First-principles data

compound	space group	functional	result
AsSnTe3	R3m, No. 160	r2SCAN+rVV10	Fermi-level DOS including spin-orbit effects 0.46 per eV per atom
C22H24La2O16	P-1	r2SCAN+rVV10	exfoliation energy normalised by in-plane area 23.0 meV/Å²; exfoliation energy per atom 25 meV atom⁻¹; monolayer ionization potential 6.49 eV; electron affinity of an isolated layer 2.59 eV